We ran r²SCAN on PdNi₃ (P6₃/mmc) and found that its V/N is 12 A^3/atom.

We ran EAM (force field) on Pt₂Ag₅Au₅ (Pmmm) (superlattice period 1 + 1) and found that its G_VRH is 36.96 GPa, its VRH Young's modulus is 102.6 GPa, its Poisson's ratio from the Hill-averaged bulk and shear moduli is 0.388, its polycrystalline P-wave velocity is 3.525 km/s, its vt (polycrystal) is 1.511 km/s and its Debye temperature derived from elastic moduli is 200.2 K.

We ran HSE06 on Ba₂Ag₄Zn₂SiGe (Pmm2) (superlattice period 1 + 1) and found that its calculated VBM–CBM gap is 0.0 eV.

When RhSbS (P2₁3) is calculated with PBEsol+DMFT, the largest persistent d-electron local moment in the paramagnet is 0.000 μB and the max. d-shell μ_inst is 1.158 μB.